Calculated properties

Al1 N2 Ti1 [I4_1/amd], I_i defect, another low-energy site, I kicks out an N and takes its site, I next to 3 Al, 3 Ti and 11 N, host N displaced off lattice sites, 0.10 Å from the nearest ideal N site; r2SCAN+rVV10 on rescaled r2SCAN geometries (remark: not checked against measurements; the small cell strains the interstitial, raising its energy); relative energy (above r2SCAN's most stable site, which has I next to 3 Al and 3 Ti and 11 N, host N displaced off the lattice sites; without zero-point energy) 0.16 eV
rhodium silicide (RhSi) [Pnma], Br_i defect, competing low-energy geometry, Br_Si plus the kicked-out Si in an off-lattice position, Br coordination: 6 Rh + 3 Si, d(Br–nearest ideal Si site) = 0.09 Å; PBEsol on rescaled r2SCAN geometries (remark: not checked against measurements; the lowest interstitial has a host atom off its site, which may take a high barrier to reach; the small cell strains the interstitial, raising its energy); relative energy (above r2SCAN's most stable site, which has Br next to 6 Rh and 4 Si, host Si displaced off the lattice sites; without zero-point energy) 0.06 eV